First-principles data

1. near-interface indium vacancy in the Al₂O₃/As-terminated In₀.₅Ga₀.₅As(001) stack, depth 5.4 Å in In₀.₅Ga₀.₅As from interface 2, the lower (001) In₀.₅Ga₀.₅As face, As-terminated, in contact with Al₂O₃, bonded to 4 As: HISS (remark: one site in one model; the defect moves or rebonds away from this site; the same calculation in HSE06 missed its lab check) transition level above valence band of In0.5Ga0.5As (+3/+1) 0.16 eV, transition level above valence band of In0.5Ga0.5As (+1/-1) 0.39 eV